Computed values

Formula & Space group & Theory & ε′(633 nm) & Imaginary relative permittivity (2nk) at 633 nm \\
\hline
Co$_{6}$MgP$_{4}$ & P$\bar{6}$m2 & r2SCAN & 5.7 & 21 \\